Computed values

Compound & System & Functional & Remark & Thermochemical threshold energy at 0 K [eV] \\
\hline
the gas-phase dissociative ionization e⁻ + W(O)Me2 → W(O)Me + CH3⁺ + 2 e⁻ & - & ωB97M-V//ωB97X-D3(BJ) & not checked against measurements; a ground state's spin is unsure & 13.05 \\
gas-phase dissociative electron attachment e⁻ + SnMe3(Me-amd) → SnMe3 + Me-amd⁻ & Me-amd: N,N'-dimethylacetamidinato & PBE0-D3(BJ)//ωB97X-D3(BJ) & not checked against measurements & 1.42 \\
gas-phase dissociative ionization e⁻ + Mg(OH)(OtBu) → Mg(OtBu) + OH⁺ + 2 e⁻ & - & r²SCAN-D4//ωB97X-D3(BJ) & not checked against measurements & 17.42 \\
electron-attachment-induced fragmentation of vapor-phase InFCl$_{2}$ into InFCl⁻ and neutral Cl & - & CCSD(T)//ωB97X-D3(BJ) & not checked against measurements & 0.35 \\